{"formula": "BaSrZn₂", "sg": "R3m", "case": "neutral Zn vacancy (V_Zn) (site 1 of 2), simulation box of 28 atoms", "xc": "SOGGA", "N(E) within ~0.4 eV of EF [states/eV per atom]": 1.004}
{"formula": "SrCu₃Si₂", "sg": "P6₃/mmc", "case": "(10-10) facet, 10.4 Å thick film", "xc": "optPBE-vdW", "calculated band-gap energy [eV]": 0.00}
{"formula": "MgO", "sg": "P6₃mc", "experiment": "MgO (rocksalt, Fm-3m): band gap = 7.5 eV (direct)", "xc": "HISS", "calculated direct gap Eg,dir [eV]": 6.264}
{"formula": "V2PdAgS4", "sg": "P-3m1", "case": "(11-20) surface, 7.8 Å film", "xc": "r2SCAN+rVV10", "remark": "doubtful", "vacuum work function [eV]": 4.93}
{"formula": "Ti₄C₂SbP", "sg": "P-6m2", "xc": "AM05", "N(E) within ~0.4 eV of EF [states/eV per atom]": 0.509}
{"formula": "Bi2S2Se", "case": "I substituting for Se in a sheet, 1 in 7", "xc": "rMS-RPBEl", "vacuum work function [eV]": 4.59}
{"formula": "ZrS₂IBr", "sg": "P-1", "xc": "r2SCAN+D3(BJ)", "average electron effective mass [m_e]": 2.25}
{"formula": "Zr₂AuAl₂", "sg": "P4/mbm", "case": "(100) facet, 19.7 Å thick film", "xc": "PET-OMat-S (machine-learned potential)", "surface energy σ [J/m2]": 1.71}
{"formula": "VPt₃S₄Se₄", "case": "Fe-for-Pt substitution (Fe_Pt) (next to 3 S and 3 Se) in a sheet, 1 out of 9", "xc": "r2SCAN+rVV10", "substitutional energy [eV]": 0.48}
{"formula": "MgZn2S2Te", "sg": "Imm2", "case": "Cu substituting for Mg, 1 in 5", "xc": "DFT-HSE06", "calculated largest spacing between adjacent energy levels near the Fermi level [eV]": 1.544, "calculated electronic gap between occupied and empty levels [eV]": 0.000}
{"formula": "Sc2IrCo", "sg": "Fm-3m", "case": "(110) surface, 4.4 Å film", "xc": "HISS", "calculated band-gap energy [eV]": 0.00}
{"formula": "Sc₄HfN₅", "sg": "Immm", "case": "(010) facet, 8.9 Å thick film", "xc": "DFT-PBEsol", "N(E) within ~0.2 eV of EF [states/eV per atom]": 0.143}